Calculated properties

half-Heusler SnPtHf, spin-unpolarized / r2SCAN meta-GGA / computed Eg (direct) 2.18 eV
Y3NiGa3Si2 in P-62m / r2SCAN meta-GGA / formation energy -0.7 eV/atom
CaGe2Cl4 in C2/m / HSEsol / magnetic moment 0.0 Bohr magnetons per atom
ZnBe2CrN4 (zinc beryllium chromium nitride) in Pc / r2SCAN meta-GGA / mass per unit volume 4.35 g/cm^3 / formation energy with respect to competing phases 109 meV per atom / cohesive energy of the solid 4.60 eV/atom